First-principles data

compound, symmetry, case, theory, remark, result
FeSi-type RuSi, P213, iron in an interstitial position, DFT (r2SCAN), a lower state may be missing, "unpaired electrons (charge +2) 0.0; unpaired electrons (charge +1) 1; unpaired electrons (charge -1) 1; unpaired electrons (charge -2) 0.0; local moment on the Fe atom (charge +1, in its PAW sphere) 0.83 μB; local moment on the Fe atom (charge -1, in its PAW sphere) 1.27 μB"
normal spinel Al2MgO4, -, sodium atom occupying a magnesium lattice site, DFT (r2SCAN), -, unpaired electrons (charge 0) 1; unpaired electrons (charge -1) 0.0
tetragonal TiPbO3, P4mm, "arsenic atom occupying an oxygen lattice site, site 1b, first coordination shell 1 × Ti, average site–Ti distance 1.76 Å", DFT (r2SCAN), the spin is unsure, "unpaired electrons (charge +5) 0.0; unpaired electrons (charge +3) 0.0; unpaired electrons (charge +1) 2; unpaired electrons (charge 0) 1; unpaired electrons (charge -1) 0.0; local moment on the As atom (charge +1, in its PAW sphere) 0.61 μB"
monoclinic HfO2, P21/c, Cu on Hf's site, DFT (r2SCAN), the spin is unsure, "unpaired electrons (charge +3) 0.0; unpaired electrons (charge +2) 1; unpaired electrons (charge +1) 0.0; unpaired electrons (charge -2) 1; unpaired electrons (charge -3) 0.0; local moment on the Cu atom (charge +2, in its PAW sphere) 0.03 μB"